DFT results

S₃Te₅W₄ (Cm) by r2SCAN (remark: doubtful: it includes the strain energy of another functional's geometry) -> energy of mixing from WS2 and WTe2 in the P63/mmc structure 33.22 meV/atom